{"compound": "O–P bond cleavage in adsorbed PO on Ru(10-15), leaving O* and P*", "method": "rev-vdW-DF2", "remark": "this method missed its lab check", "barrier height from the adsorbed reactant to the transition state [eV]": 0.49}
{"compound": "surface reaction SiHF₃(a) → SiHF₂(a) + F(a) on the Si termination of hexagonal MoSi₂(10-11)", "method": "RPBE//rev-vdW-DF2", "barrier height from the adsorbed reactant to the transition state [eV]": 1.23, "transition-state energy referenced to the vapour-phase reactant [eV]": 1.30}
{"compound": "the reaction SiCl2* → SiCl* + Cl* on Mo(110) precovered with 14.3 Si per nm²", "system": "1.12 nm² cell", "method": "r2SCAN+rVV10//rev-vdW-DF2", "remark": "the same calculation in rev-vdW-DF2 missed its lab check on clean surfaces' barriers; the surface itself rearranges; the layer rearranges into a higher form than its reference, and a lower one may exist", "barrier height from the adsorbed reactant to the transition state [eV]": 0.64}
{"compound": "adsorbed-state dissociation Al(N(CH₃)₂)F₂* → AlF₂* + N(CH₃)₂* on CoAl(110) terminated by both Al and Co", "method": "RPBE//rev-vdW-DF2", "barrier height from the adsorbed reactant to the transition state [eV]": 0.82, "transition-state energy referenced to the vapour-phase reactant [eV]": -0.28}
{"compound": "*CH₃CH₂CHCH₂ → *CH₃CHCHCH₂ + *H over Ir(111)", "method": "rev-vdW-DF2", "remark": "this method missed its lab check", "barrier height from the adsorbed reactant to the transition state [eV]": 0.45, "transition-state energy referenced to the vapour-phase reactant [eV]": -0.97}
{"compound": "reaction MoCp2* → Mo(cyclo[CCHCHCHCH])(Cp)* + H* on Mo/N-terminated β-Mo2N(001)", "method": "r2SCAN+rVV10//rev-vdW-DF2", "remark": "the same calculation in rev-vdW-DF2 missed its lab check", "barrier height from the adsorbed reactant to the transition state [eV]": 0.19}
{"compound": "reaction Rh(acac)(CO)2* → Rh(CH3C(O)CHC(CH2)O)(CO)2* + H* on Rh(111)", "system": "acac: acetylacetonate", "method": "rev-vdW-DF2", "remark": "this method missed its lab check", "barrier height from the adsorbed reactant to the transition state [eV]": 0.35, "transition-state energy referenced to the vapour-phase reactant [eV]": -2.92}
{"compound": "the reaction CH3C* → CH3* + C* on Al/Ir-terminated IrAl(110)", "method": "RPBE//rev-vdW-DF2", "barrier height from the adsorbed reactant to the transition state [eV]": 2.11}
{"compound": "reaction CH3C* → CH3* + C* on N-terminated ε-TaN(10-11)", "method": "RPBE//rev-vdW-DF2", "barrier height from the adsorbed reactant to the transition state [eV]": 1.83}
{"compound": "elementary step cyclo[C(CH₂CH₃)(SiH₂)CHCHCHCH]* → C5H4Et* + SiH₂* on CsCl-type RuSi(110) (Ru/Si termination)", "method": "rev-vdW-DF2", "remark": "this method missed its lab check", "barrier height from the adsorbed reactant to the transition state [eV]": 1.01}
{"compound": "SiClI₂* → SiClI* + I* on the Si-terminated Mo₃Si(110) surface", "method": "RPBE//rev-vdW-DF2", "barrier height from the adsorbed reactant to the transition state [eV]": 0.21}
{"compound": "the reaction RhH(PF3)3* → RhH(PF3)2* + PF3* on Si-terminated MnP-type RhSi(011) (axes b < a < c)", "method": "optB88-vdW//rev-vdW-DF2", "remark": "the same calculation in rev-vdW-DF2 missed its lab check", "barrier height from the adsorbed reactant to the transition state [eV]": 0.34}
{"compound": "reaction Ni(CH3NC(CH2)NCH3)(Me-amd)* → Ni(Me-amd)* + CH3NC(CH2)NCH3* on Si-terminated NiSi2(111)", "system": "Me-amd: N,N'-dimethylacetamidinate", "method": "optB88-vdW//rev-vdW-DF2", "remark": "the same calculation in rev-vdW-DF2 missed its lab check", "barrier height from the adsorbed reactant to the transition state [eV]": 0.20}
{"compound": "Co(CO)₃* fragmentation step giving Co(CO)₂* + CO* on a CoSi₂(110) slab with an Co/Si mixed termination", "method": "RPBE//rev-vdW-DF2", "barrier height from the adsorbed reactant to the transition state [eV]": 0.30}
{"compound": "the reaction Ti(NH2)I3* → Ti(HI)(NH)I2* on N/Ti-terminated TiN(100)", "method": "optB88-vdW//rev-vdW-DF2", "remark": "the same calculation in rev-vdW-DF2 missed its lab check", "barrier height from the adsorbed reactant to the transition state [eV]": 2.47}
{"compound": "surface reaction CCCCC_ads → CCCC_ads + C_ads at the Si-terminated (10-12) surface of NbSi₂", "method": "rev-vdW-DF2", "remark": "this method missed its lab check; the surface itself rearranges", "barrier height from the adsorbed reactant to the transition state [eV]": 1.30}